Calculated properties

At the DFT (PBEsol) level, the (11-20) surface of Cd2Zn3S2Se3 in R3m (6.0 Å film) shows a computed band gap of 1.8 eV.

According to optPBE-vdW, a neutral W-on-Ti antisite defect in ordered TiW0.5Mo0.5S4 in Imm2 (24-atom cell, from the pure elements) (remark: doubtful: it includes the strain energy of another functional's geometry) has a formation energy of 1.7 eV.

According to hybrid DFT (HSE06), NiPdFeMn(11-20) in P3m1 (7.7 Å film) has a density of states within about 0.2 eV of the Fermi level of 0.270 states/eV per atom, a spin polarisation near the Fermi level of 9.48 % and a largest spin moment on one atom of 4.016 μB.

According to hybrid DFT (HSE06), an Al-for-Ge substitution in CuAgSrGe2 in I-4m2 (25% Al) has a density of states within about 0.4 eV of the Fermi level of 0.272 states/eV per atom.

At the DFT (PBEsol) level, GaBiSe3(010) in P2_1/m (7.8 Å film) (remark: doubtful: the cells may differ in a second way, such as a distortion that only some of them made, so their differences needn't come from the stated change) shows a surface energy of 0.3 J/m².

At the DD-r2SCANH level, a neutral P vacancy in RbPS3 in Immm (40-atom cell) shows a computed gap between filled and empty levels of 2.469 eV, a net spin moment of the cell of 1 μB and a largest spin moment on one atom of 0.292 μB.

At the PBEsol+D3(BJ) level, a (001)-oriented surface of BiO2 (bismuth dioxide) in C2/c (9.3 Å film) shows a work function of 6.3 eV.

At the DFT (r2SCAN) level, InNbTi2 in P4/mmm shows a formation energy of -0.2 eV per atom.

At the DFT (PBEsol) level, InPd3(100) in Pmmn (4.6 Å film) shows a density of states within about 0.2 eV of the Fermi level of 0.656 states/eV per atom.

According to DFT (PBEsol), a neutral Sn vacancy defect in SnCaK2O4 in P2/m (32-atom cell, from the pure elements) has a formation energy of 10.3 eV.

According to DFT (LDA), Ga4V2Zr(101) in I4/mmm (4.0 Å film) has a density of states within about 0.2 eV of the Fermi level of 1.050 states/eV per atom.

According to PBEsol+SOC, Ti substituting for Al in chalcopyrite AgAlSe2 in I-42d (1 in 10) has a net spin moment of the cell of 0.984 μB, a largest spin moment on one atom of 0.808 μB and a largest orbital moment on one atom, in size of 0.028 μB.

At the optB88-vdW level, a neutral As-on-Rh antisite defect (4-fold site) in Rh6SrSbAs3 in P-6m2 (33-atom cell) shows a density of states within about 0.4 eV of the Fermi level of 0.524 states/eV per atom.

At the HISS level, Ba3Fe2InO9 in P-3m1 shows a density of states within about 0.4 eV of the Fermi level of 0.093 states/eV per atom, a spin polarisation near the Fermi level of 99.84 % and a largest spin moment on one atom of 3.575 μB.

According to hybrid DFT (HSE06), SnTiPb2O6 in P4/mmm has a density of 8.791 g/cm³, a mean distance to the nearest neighbour of 2.139 Å, a lattice constant a of 5.643 Å, a lattice constant c of 4.015 Å and a mean distance from Pb to its 12 nearest neighbours of 2.828 Å.

At the TM level, Sn substituting for Pb in MgPbF6 in R-3 (1 in 4) (remark: doubtful: it includes the strain energy of another functional's geometry) shows a substitution energy of -3.1 eV.